Calculated properties

Crystal & Case & Method & Remark & Mean internuclear distance r of the bonds taking part in the stretch [Å] \\
\hline
amorphous SiO2 slab bearing 4.1 OH per square nanometer of surface & band of the Si-O stretch of OH bonded to Si (the higher in wavenumber of 2 such; one mode per cell) at the reacting site before the step O-H* + O-HfI3* → (O)2HfI2* + HI (earlier: HfI4 binds at O-H and loses I as HI), in-plane cell area of 1.5 nm² & rev-vdW-DF2 & one small patch, and a learned potential made the glass & 1.604 \\